DFT results

According to r²SCAN on r²SCAN+rVV10 geometries, a self-supporting (100)-cut sheet of orthorhombic HfO2 (polar space group Pmn2_1, No. 31) made up of 8 layers of cations (reference cell for hkl: 3.4 × 5.1 × 3.8 Å, adsorbate loading per face: 2 H2O per 39 Å²) (remark: not checked against measurements) has an energy relative to the bulk monoclinic (P21/c) phase and free H2O at 0 K of 210.8 meV per cation and an energy of the crystal that it was cut from relative to the bulk monoclinic (P21/c) phase of 125.0 meV per cation.

At the r²SCAN on r²SCAN+rVV10 geometries level, an antipolar Pbca ZrO2 (210) slab in vacuum (8 cation layers) (reference cell for hkl: 10.1 × 5.3 × 5.1 Å, adsorbate loading per face: 6 H2O per 74 Å²) (remark: not checked against measurements) shows an energy relative to the bulk monoclinic (P21/c) phase and free H2O at 0 K of -56.6 meV per cation and an energy of the crystal that it was cut from relative to the bulk monoclinic (P21/c) phase of 39.8 meV per cation.